Calculated properties

crystal & symmetry & system & method & remark & CBM effective mass [mₑ] & experimental value \\
\hline
MgS3SeZn3 & No. 160 & +1.5% [1-100] uniaxial strain & DFT (PBEsol) & - & 0.16 & - \\
Al3As6B2Ga & No. 8 & -0.5% equibiaxial strain in (001) & DFT (PBE) & - & 0.22 & - \\
galena (PbS) & Fm-3m & - & r2SCAN+rVV10 & - & 0.16 & electron mass = 0.16 m_e (300 K, n-type, 1-17e17 cm-3, apparent Faraday mass assuming spherical energy surfaces, Faraday rotation) \\
RuIn3 & P42/mnm & +3% uniaxial strain along [001] & r2SCAN meta-GGA & - & 0.77 & - \\
BInPSb & No. 160 & - & optB88-vdW & doubtful & 0.20 & - \\
Ba2O6SnTi & No. 123 & - & DFT (PBE) & - & 0.29 & - \\
BiKO6Ti2 & No. 12 & lattice parameters set to KBiZr2O6 values & DFT (PBE) & doubtful & 1.32 & - \\
Ge2Sc2Te5 & No. 164 & - & GLLB-SC & - & 0.49 & - \\
Rb4Pd3Ni3S8 & C2 & +2% biaxial strain in the (001) plane & DFT (PBEsol) & doubtful & 1.05 & - \\
SnBiSbTe4 & - & sheet, +1% uniaxial strain in its plane, at right angles to a shortest lattice vector & DFT (PBE) & - & 0.11 & - \\
HfGeO4 & P21/m & - & DFT (PBE) & - & 0.47 & - \\
ordered Ge0.25Si0.75O2 & No. 12 & -1.5% equibiaxial strain in (100) & DFT (PBE) & - & 0.44 & - \\
Al4GaN6Sc & No. 8 & - & DFT-LDA & - & 0.32 & - \\
GeHfO8Si2 & No. 6 & (010) biaxial strain, ε∥ = +3%, ε⊥ = 0 & optB86b-vdW & - & 0.49 & - \\
LaN3O9 & No. 20 & - & DFT (PBEsol) & doubtful & 5.17 & - \\
InN6Sc5 & No. 10 & +2% [010] uniaxial strain & DFT (PBE) & - & 0.30 & - \\
Pb3STe2 & No. 139 & - & r2SCAN meta-GGA & - & 0.20 & - \\
ordered In0.5Al0.5N & No. 156 & - & revPBE & - & 0.14 & - \\
β-Cu2HgI4 & No. 121 & -1.2% equibiaxial strain in (100) & GFN1-xTB (tight binding) & - & 0.22 & - \\
Cd2O8SSe & No. 38 & (001) biaxial strain, ε∥ = +1.6%, ε⊥ = 0 & DFT (PBE) & - & 0.40 & - \\
Al6BiSb5 & No. 115 & - & DFT (PBEsol) & - & 0.06 & - \\
AsLiMnO4 & No. 82 & -1.6% [001] uniaxial strain & DFT (PBE) & - & 0.45 & - \\
GaGeO7ScSi & No. 1 & -1% equibiaxial strain in (001) & DFT (PBEsol) & - & 0.44 & - \\
HfKLaO6Ti & No. 216 & - & r2SCAN+rVV10 & doubtful & 0.67 & - \\
AlLiS2 & No. 156 & - & DFT-LDA & - & 0.26 & - \\
Sc2Se2Te & - & atomically thin sheet, ε_biax = +1.5% in plane & DFT (PBE) & - & 0.61 & - \\
Cd7S5Se2 & I-4m2 & - & DFT-LDA & - & 0.07 & - \\
CdGa3InMgO8 & No. 160 & - & DFT (PBEsol) & - & 0.22 & - \\
O9PbSr2Ti3 & No. 123 & - & r2SCAN meta-GGA & - & 0.66 & - \\
Rb2YCuCl6 & Fm-3m & - & DFT (PBEsol) & doubtful & 2.29 & - \\
AlGaLi2O4 & No. 20 & -1% equibiaxial strain in (001) & DFT (PBE) & - & 0.45 & - \\
GeO8SiSn2 & No. 65 & - & LAK & - & 0.26 & - \\